{"formula": "α-cristobalite SiO2(101) slab terminated by 4.9 single Si–OH groups per nm² of surface", "case": "etch step (*O)3Zr(OH) + HCl(g) → (*O)3ZrCl + H2O(g) (HCl replacing OH; Zr in place of the reacting Si atom), 1.63 nm² cell", "xc": "HSE06-D3(BJ)//r²SCAN+rVV10", "remark": "r2SCAN+rVV10 missed its lab check on barriers; a higher saddle may lie on the way; the saddle covers only a later part of the step; the saddle may be that of another motion", "activation energy relative to the start of the reaction path [eV]": 0.29, "ΔE_TS vs. isolated reactants [eV]": -0.96, "overall barrier height (greatest energy of any state above any preceding one, desorption steps included) [eV]": 0.78}
{"formula": "hydrogen-passivated (2×1) reconstruction of the silicon (001) surface, outside the reaction site", "case": "reaction BH3(g) → BH2* + H* (dissociative adsorption) at the two atoms of one dimer (bare Si and bare Si), 2.36 nm² cell", "xc": "HSE06-D3(BJ)//r²SCAN+rVV10 with a CCSD(T) cluster correction", "remark": "r2SCAN+rVV10 missed its lab check on barriers; a higher saddle may lie on the way; the saddle covers only a later part of the step", "activation energy from the start of the reaction path [eV]": 0.00, "energy of the transition state above the separated reactants [eV]": -2.01, "reverse barrier [eV]": 0.10}